DFT results

At the r²SCAN level, the 197Au Mössbauer spectrum of AuAgZr₆ (I4/mmm, No. 139) shows a quadrupole splitting (QS) at the Au site of -1.80 mm/s, an Au-site Vzz of -17.0 ×10²¹ V/m² and a η of the EFG at Au of 0.00.
According to r²SCAN, the 193Ir Mössbauer spectrum of Zn₄IrNi₂ (I4/mmm, No. 139) has a quadrupole splitting (QS) at the Ir site of 1.70 mm/s, an Ir-site Vzz of 11.0 ×10²¹ V/m² and a η of the EFG at Ir of 0.00.
At the r²SCAN level, the 193Ir Mössbauer spectrum of IrBaH₅ (Pna2₁, No. 33) shows a quadrupole splitting (QS) at the Ir site of -4.42 mm/s, an Ir-site Vzz of -28.4 ×10²¹ V/m² and a η of the EFG at Ir of 0.23.
At the r²SCAN level, the 197Au Mössbauer spectrum of Sc6AuIn3 (P21/m) shows a quadrupole splitting (QS) at the Au site of -2.11 mm/s, an Au-site Vzz of -19.1 ×10²¹ V/m² and a η of the EFG at Au of 0.50.
At the r²SCAN level, the 197Au Mössbauer spectrum of Au₂TbSi₂ (I4/mmm, No. 139) shows a quadrupole splitting (QS) at the Au site of -1.28 mm/s, an Au-site Vzz of -12.1 ×10²¹ V/m² and a η of the EFG at Au of 0.00.
According to r²SCAN+rVV10, the 197Au Mössbauer spectrum of Au₂K₂P₂Se₆ (C2/m, No. 12) has a quadrupole splitting (QS) at the Au site of -4.95 mm/s, an Au-site Vzz of -46.6 ×10²¹ V/m² and a η of the EFG at Au of 0.11.
According to r²SCAN, the 193Ir Mössbauer spectrum of Zr3Ti2Ir3 (P63/mcm) has a quadrupole splitting (QS) at the Ir site of 0.78 mm/s, an Ir-site Vzz of 5.00 ×10²¹ V/m² and a η of the EFG at Ir of 0.24.
According to r²SCAN, the 197Au Mössbauer spectrum of GaNbAu₂ (P4/mmm, No. 123) has a quadrupole splitting (QS) at the Au site of -0.32 mm/s, an Au-site Vzz of -3.04 ×10²¹ V/m² and a η of the EFG at Au of 0.00.